Crystal	System	Method	Remark	ΔWF upon coating [eV]
adsorbate-free Ir(111) surface	ordered monolayer of the thiol C11H25NS (R-SH → RS* + ½ H2, R = 11-aminoundecyl), molecular coverage 4.49 nm⁻², 2 per periodic cell	rev-vdW-DF2	this kind of calculation missed its lab check; such changes were mostly too negative	-2.36